formula  symmetry  system  theory  remark  work function [eV]  experiment
orthorhombic V3Mo (0 1 0)  Cmcm, #63  16.8 Å film  GGA-PBEsol  -  4.8  -
NbZnGa  P4/nmm  (100) surface, 3.7 Å film  r2SCAN+SOC  -  4.2  -
hexagonal Zr3CoNi2Al3 (10-10)  P-62m, #189  17.6 Å film  DFT-LDA  -  4.0  -
Sc2NO  C2/c  (001) surface, 11.1 Å film  r²SCAN  -  1.6  -
SrMoNiP2  I-4m2  (100) surface, 7.8 Å film  r²SCAN  -  4.0  -
orthorhombic CoNi3Al3 (1 0 0)  Imm2, #44  6.6 Å film  r²SCAN  -  4.3  -
Hf5Ru4In  P4/mmm  (110) surface, 4.5 Å film  HSE  -  4.2  -
HfTaSi  -  thin film exposing the (100) face, about 11 Å thick (on the ordered crystal's own axes), with Zr for the outermost Ta  GGA-PBEsol  -  3.8  -
orthorhombic MoCr (0 1 0)  Cmmm, #65  8.5 Å film  DFT-LDA  -  4.6  -
LaYBC2  I4mm  (100) surface, 11.2 Å film  WC  doubtful: the cells may differ in a second way, such as a distortion that only some of them made, so their differences needn't come from the stated change  2.8  -
hexagonal indium (In)  P6_3/m, #176  (10-10) surface plane, 10.1 Å film  HSE  -  4.0  In (I4/mmm): work function 4.02 eV
tetragonal RhCo2 (0 0 1)  P4/nmm, #129  10.4 Å film  r²SCAN  -  4.9  -
tetragonal VPd2Cu (1 1 0)  P4/mmm, #123  3.8 Å film  r²SCAN  -  4.7  -
NiCu2Al2  -  thin film exposing the (0001) face, about 10 Å thick (on the ordered crystal's own axes), with Mg for the outermost Al  r²SCAN  doubtful  4.2  -
Fe6Co  -  thin film exposing the (11-20) face, about 10 Å thick ({321} on the underlying cubic axes), with Mn for the outermost Fe  HSE  -  4.2  -
tetragonal MgZn2Al2 (1 0 0)  I4/mmm, #139  5.8 Å film  TM  -  4.1  -